Calculated properties

1. (110) tetragonal Y₅PtTe₄ surface [I4/mmm, tetragonal], 6.0 Å thin film: HSE06 (remark: doubtful: it includes the strain energy of another functional's geometry) surface energy per unit area 0.46 J m⁻²
2. (101) tetragonal Nb₄SiBi₂ surface [I4/mcm, tetragonal], 11.1 Å thin film: HSE12s (remark: doubtful: it includes the strain energy of another functional's geometry) surface energy per unit area 1.72 J m⁻²
3. (100) tetragonal InSnBi surface [I4mm, tetragonal], 5.4 Å thin film: SOGGA (remark: doubtful: it includes the strain energy of another functional's geometry) surface energy per unit area 0.44 J m⁻²
4. ScRu3Sn2 [P-3m1], (10-10) surface, 11.7 Å film: BEEF-vdW (remark: doubtful: it includes the strain energy of another functional's geometry) surface energy per unit area 1.94 J m⁻²
5. Cd3ZnSTe3 [R3m], (11-20) surface, 4.4 Å film: r²SCAN+D3(BJ)-ATM+SOC (remark: doubtful: it includes the strain energy of another functional's geometry) surface energy per unit area 0.31 J m⁻²
6. (110) cubic PdNiZnIn surface [F4̄3m, cubic], 8.7 Å thin film: GAM surface energy per unit area 1.11 J m⁻²
7. (110) cubic NaCaP surface [F4̄3m, cubic], 19.0 Å thin film: PET-OMat-S (machine-learned potential) surface energy per unit area 0.55 J m⁻²
8. (100) tetragonal Fr₂NbSeBr₅ surface [I4mm, tetragonal], 15.1 Å thin film: r²SCAN+SOC (remark: doubtful: it includes the strain energy of another functional's geometry) surface energy per unit area 0.10 J m⁻²
9. TiTa [P4/nmm], (100) surface, 14.7 Å film: r²SCAN+SOC surface energy per unit area 2.14 J m⁻²
10. FeNi2 [I4/mmm], (110) surface, 5.2 Å film: EAM (force field) surface energy per unit area 1.88 J m⁻²
11. (110) tetragonal HfNb₂CN₂ surface [I4mm, tetragonal], 4.4 Å thin film: r²SCAN+SOC (remark: doubtful: it includes the strain energy of another functional's geometry) surface energy per unit area 1.52 J m⁻²
12. (110) cubic TaFe surface [Pm3̄m, cubic], 10.7 Å thin film: SCAN+rVV10 (remark: doubtful: it includes the strain energy of another functional's geometry) surface energy per unit area 2.98 J m⁻²
13. (010) orthorhombic Ti₂Pt₃ surface [Cmcm, orthorhombic], 7.1 Å thin film: EAM (force field) surface energy per unit area 1.83 J m⁻²
14. (010) orthorhombic IrNi₅ surface [Amm2, orthorhombic], 6.4 Å thin film: LDA (remark: doubtful: it includes the strain energy of another functional's geometry) surface energy per unit area 3.35 J m⁻²
15. (100) tetragonal SrCoRuGe₂ surface [I4̄m2, tetragonal], 8.2 Å thin film: HSE06 (remark: doubtful: it includes the strain energy of another functional's geometry) surface energy per unit area 1.52 J m⁻²
16. (010) monoclinic scandium dioxide surface [C2/m, monoclinic], 6.7 Å thin film: r²SCAN+D3(BJ) surface energy per unit area 1.76 J m⁻²
17. (110) tetragonal Mg₂ScZn surface [P4mm, tetragonal], 8.9 Å thin film: HSE06 (remark: doubtful: it includes the strain energy of another functional's geometry) surface energy per unit area 0.96 J m⁻²
18. (101̄1) trigonal HfPt₂O₆ surface [P3̄1m, trigonal], 12.5 Å thin film: PBEsol surface energy per unit area 1.54 J m⁻²
19. (001) cubic neptunium nitride surface [Fm3̄m, cubic], 4.8 Å thin film: PET-OMat-S (machine-learned potential) surface energy per unit area 0.94 J m⁻²
20. (112̄0) rhombohedral MgCd₂HgTe₄ surface [R3m, rhombohedral], 6.9 Å thin film: r²SCAN+D3(BJ)-ATM (remark: doubtful: it includes the strain energy of another functional's geometry) surface energy per unit area 0.37 J m⁻²
21. MgCd2STe2 [P3m1], (11-20) surface, 8.8 Å film: r²SCAN surface energy per unit area 0.29 J m⁻²
22. (101̄0) hexagonal BaCrS₃ surface [P6₃/mmc, hexagonal], 17.1 Å thin film: r²SCAN (remark: doubtful: it includes the strain energy of another functional's geometry) surface energy per unit area 0.29 J m⁻²
23. (110) tetragonal CrNi₅ surface [P4/mmm, tetragonal], 8.6 Å thin film: r²SCAN (remark: doubtful: the cells may be in different spin or electronic states, so their differences needn't come from the stated change) surface energy per unit area 2.45 J m⁻²
24. (110) fluorite neptunium dioxide surface, 7.5 Å thin film: MACE-MPA-0 (machine-learned potential) surface energy per unit area 1.23 J m⁻²